Calculated properties

1. cubic caesium tin bromide: r2SCAN incompressibility 22 GPa
2. lonsdaleite germanium: PBE incompressibility 59 GPa; vs lab value: Ge (phase not stated): bulk modulus = 77 GPa (powder, from equation-of-state fit, energy-dispersive X-ray diffraction)
3. cubic PbHfO3 (Pm-3m): LDA incompressibility 189 GPa; vs lab value: PbHfO3 (orthorhombic perovskite, Pbam): bulk modulus = 142 GPa
4. Ba$_4$Cu$_2$P$_3$Cl$_3$ (C2/m): SevenNet-l3i5 (machine-learned potential) (remark: doubtful: it relaxed to a cell whose proportions differ from the given one's by over 8%) incompressibility 19 GPa
5. Ga$_4$NSb$_3$ (P$\bar{4}$3m): PET-MAD-S 1.6 (machine-learned potential) incompressibility 63 GPa
6. MgCd2CoO4 (P3m1): MACE-MPA-0 (machine-learned potential) (remark: not the ground state) incompressibility 101 GPa
7. AuPd (P4/mmm), on the lattice of AuCu: MACE-MPA-0 (machine-learned potential) incompressibility 252 GPa
8. Ca$_3$ZnO$_4$ (R$\bar{3}$m): PBE incompressibility 116 GPa
9. Rb$_2$LiTe$_3$ (Cmcm): PET-OMat-S (machine-learned potential) incompressibility 13 GPa
10. Si2TeO3 (C2): MACE-MPA-0 (machine-learned potential) incompressibility 33 GPa
11. Fe$_2$CoPd (Pmmm): EAM (force field) incompressibility 155 GPa
12. K3Ta2NbO9 (P4/mmm): r2SCAN incompressibility 205 GPa